At the HSEsol level, AlNaO4Sn (space group I-4) shows a calculated E_g of 4.7 eV.
According to HSE06, Cd3SnSe2Te2 (space group Fmm2) has a min. optical phonon freq. at Γ (imag. as negative) of 20.23 cm-1.
Experimentally, LaNbO4 (C2/c) has a static permittivity of 19.3 (microwave dielectric ceramic). At the r2SCAN level, fergusonite lanthanum niobate shows a static relative permittivity of 24.
According to r2SCAN, In4AlAs2Sb3 (space group Imm2) has an average volume per atom of 31 Å3/atom.
According to r2SCAN, Rh5Ni (space group P4/mmm) (+2% uniaxial strain along [001]) has an average DOS within approximately ±0.2 eV of the Fermi level of 1.390 states/eV per atom, a strain-induced change in total energy of 4.339 meV per atom and a uniaxial normal stress (compression negative) of 5.051 GPa.
At the PBEsol level, zinc metasilicate (space group Amm2) shows an elastic-constant Debye temperature T_D of 494.1 K.
According to TM, Al2SiTe (space group I-42d) (strained +1.5% in shear between [001] and [100]) has a calculated E_g of 1.0 eV.
According to r2SCAN, ScZr2Si (space group I-4m2) has a crystal density of 5.302 g/cc, an avg. NN distance r_NN of 2.937 Å, an a-axis lattice constant of 4.153 Å, a unit-cell parameter c of 9.278 Å and a Si-site bond length averaged over the 12 nearest neighbours of 3.054 Å.
At the mBEEF level, InY2 (space group P63/mmc) (under uniaxial strain of +2.4% in the [1-100] direction, other dimensions fixed) shows an average DOS within approximately ±0.2 eV of the Fermi level of 1.272 states/eV per atom.
At the AM05 level, Al2Mn (space group P4/mmm) shows an average DOS within approximately ±0.4 eV of the Fermi level of 0.657 states/eV per atom, a spin polarization ratio near the Fermi energy of -5.21 % and a largest local magnetic moment (spin contribution) of 1.496 μ_B.
At the r2SCAN level, CuGaTa4 (space group I422) shows an average DOS within approximately ±0.2 eV of the Fermi level of 0.582 states/eV per atom.
According to r2SCAN, CuFSeSr (space group P4/nmm) (under uniaxial strain of +2% in the [110] direction, other dimensions fixed) (remark: without LO-TO splitting) has a highest phonon wavenumber at q = 0 (without LO–TO splitting) of 301 cm-1.
According to r2SCAN, SiTaTi (space group I4/mmm) has an enthalpy of formation of -0.6 eV per atom.
According to HISS, Ca10CuAg (space group I4/mmm) (+2.4% biaxial strain in the (110) plane) has an average volume per atom of 39 Å3/atom.
According to GFN1-xTB (tight binding), Al3As3InP (space group Pmm2) (uniaxial strain ∥ [010]: -1%) has an average volume per atom of 23 Å3/atom.
According to optB88-vdW, AgGa2In (space group Pmm2) (remark: doubtful) has an average DOS within approximately ±0.2 eV of the Fermi level of 0.437 states/eV per atom and a Fermi velocity averaged over the Fermi surface of 8.813 10⁵ m/s.
According to PBEsol, Ir3Zn (space group P4/mmm) has an elastic-constant Debye temperature T_D of 375.9 K.
At the mTASK level, AsBeRb (space group P-6m2) shows a CBM effective mass of 0.48 m0.
According to MACE-MPA-0 (machine-learned potential), GaGeMn (space group P4/nmm) (uniaxial strain ∥ [100]: -0.8%) has a min. optical phonon freq. at Γ (imag. as negative) of 95.85 cm-1.
According to MACE-MPA-0 (machine-learned potential), Hg7S3Te4 (space group Imm2) has an average volume per atom of 33 Å3/atom.
According to HSE06, antifluorite lithium telluride has a calculated smallest valence-to-conduction band gap at the same k-point of 4.049 eV.
Experimentally, TiO2 (P42/mnm) has a highest zone-centre phonon of 826 cm⁻¹ (rutile, Raman-active B2g mode). At the AM05 level, rutile (titanium dioxide) (remark: without LO-TO splitting) shows a highest phonon wavenumber at q = 0 (without LO–TO splitting) of 788 cm-1.
According to HSE06, Ca6OSSi2 (space group C2/m) has a calculated E_g of 1.1 eV.
At the PBEsol level, Ag4Au3 (space group Immm) (uniaxial strain ∥ [010]: +2.4%) shows an average volume per atom of 17 Å3/atom.
At the LDA level, Cu3AsSe3S (space group R3m) (at 4 GPa) shows a calculated E_g of 0.0 eV.
At the GW (G0W0 from r²SCAN) level, CaLi2SSiTe3 (space group Cm) shows a calculated E_g of 2.3 eV.
At the PBEsol level, AsBaGeRh2 (space group I4mm) shows a min. optical phonon freq. at Γ (imag. as negative) of 84.48 cm-1.
At the PBEsol level, Pb3S3SeSn (space group R3m) (remark: doubtful: the gap is so narrow that the bands may be crossed or inverted) shows a calculated smallest valence-to-conduction band gap at the same k-point of 0.027 eV.
According to HSE06, AlCeGaZn2 (space group Imm2) has an enthalpy of formation of -0.7 eV per atom.
According to r2SCAN, stannite Cu2ZnSiTe4 (space group I-42m) (+1.5% uniaxial strain along [110]) has a min. optical phonon freq. at Γ (imag. as negative) of 57.07 cm-1.
According to G0W0+BSE, Ca3SbBr3 (space group Pm-3m) has a n at 589 nm including e–h interaction of 2.199.
At the r²SCAN+rVV10 level, molybdenum triiodide (space group C2/m) shows an I-site bond length averaged over the 2 nearest neighbours of 2.806 Å.